We ran revPBE on LaAuGe in P6_3mc (uniaxial strain ∥ [0001]: +1.6%, transverse dimensions constant) and found that its calculated band gap E_g is 0.00 eV.
When inverse perovskite Ca3PbO is calculated with LAK, the formation energy is -1.68 eV/atom.